Computed values

CuScTe2 (P-4m2) | r²SCAN+D3(BJ) | lowest ω_opt(Γ) (< 0 if imaginary): 78.54 cm-1
ScSeF (P6_3mc) | r2SCAN meta-GGA | lowest ω_opt(Γ) (< 0 if imaginary): 68.74 cm-1
NbNiMo4 (Cmmm) | HSE06 hybrid DFT | lowest ω_opt(Γ) (< 0 if imaginary): 115.3 cm-1
CdMg4SeTe4 (Imm2) | DFT (PBEsol) | lowest ω_opt(Γ) (< 0 if imaginary): 33.74 cm-1
CsBe4As3 (P4/mmm) | SevenNet-0 (machine-learned potential) | lowest ω_opt(Γ) (< 0 if imaginary): 49.91 cm-1
TaRuCo2 (P4/mmm), +1.2% uniaxial deformation along [100] | PET-OMAD-S (machine-learned potential) | lowest ω_opt(Γ) (< 0 if imaginary): 145.7 cm-1
Ti4Ni4GeSi3 (Pm) | PET-OMat-S (machine-learned potential) | lowest ω_opt(Γ) (< 0 if imaginary): 123.1 cm-1
C12H16NiO2S8 (P-1) | HSE06+D3(BJ) | lowest ω_opt(Γ) (< 0 if imaginary): 44.43 cm-1